Simulation summary

compound, case, functional, remark, result
4H-SiC (space group P6₃mc) in which N replaces 6.25% of the Si atoms (3.0×10²¹ cm⁻³), "periodic array of neutral dopants, site beside 4 C (quasi-cubic), at the undoped r2SCAN lattice, site symmetry m", r2SCAN meta-GGA, "not checked against measurements; another form is close in energy, and other methods may prefer it", average distance from N to its nearest neighbors 1.823 angstrom; d_min(N–NN) 1.570 angstrom; maximum nearest-neighbour distance of N 2.550 angstrom; off-centre displacement of nitrogen 0.30 angstrom; net magnetisation per impurity atom 1 μB; average first-nearest-neighbor (1NN) distance at the host site prior to substitution 1.885 angstrom
3C-SiC (F-43m) at a substitutional N doping level of 4.5×10²⁰/cm³ (0.926% of C sites), "periodic array of neutral dopants, at the undoped r2SCAN lattice, site symmetry -43m", r2SCAN meta-GGA, not checked against measurements, average distance from N to its nearest neighbors 1.911 angstrom; off-centre displacement of nitrogen 0.00 angstrom; average first-nearest-neighbor (1NN) distance at the host site prior to substitution 1.887 angstrom
4H-SiC (space group P6₃mc) in which N replaces 2.78% of the Si atoms (1.3×10²¹ cm⁻³), "periodic array of neutral dopants, site beside 4 C (quasi-cubic), at the undoped r2SCAN lattice, site symmetry m", r2SCAN meta-GGA, "not checked against measurements; another form is close in energy, and other methods may prefer it", average distance from N to its nearest neighbors 1.802 angstrom; d_min(N–NN) 1.593 angstrom; maximum nearest-neighbour distance of N 2.412 angstrom; off-centre displacement of nitrogen 0.30 angstrom; net magnetisation per impurity atom 1 μB; average first-nearest-neighbor (1NN) distance at the host site prior to substitution 1.885 angstrom